1. Ca2 N4 Ta1 Ti1 (P2/m): r²SCAN shear modulus 153 GPa, Young's modulus E 366 GPa, negative ratio of transverse to axial strain 0.20, density 6.43 g cm⁻³, bulk modulus B 202 GPa, Ranganathan–Ostoja-Starzewski anisotropy index 0.03
2. Ag1 Bi2 Nb1 O6 (P2$_{1}$/c): r²SCAN shear modulus 40.8 GPa, Young's modulus E 104 GPa, negative ratio of transverse to axial strain 0.27, density 8.06 g cm⁻³, bulk modulus B 66.6 GPa, Ranganathan–Ostoja-Starzewski anisotropy index 1.4
3. N3 Ti4 (C2/m): r²SCAN shear modulus 146 GPa, Young's modulus E 363 GPa, negative ratio of transverse to axial strain 0.25, density 5.16 g cm⁻³, bulk modulus B 238 GPa, Ranganathan–Ostoja-Starzewski anisotropy index 0.14
4. Ag2 Ba1 O2 (I4$_{1}$/amd): r²SCAN shear modulus 21.1 GPa, Young's modulus E 57.3 GPa, negative ratio of transverse to axial strain 0.36, density 6.90 g cm⁻³, bulk modulus B 59.1 GPa, Ranganathan–Ostoja-Starzewski anisotropy index 0.87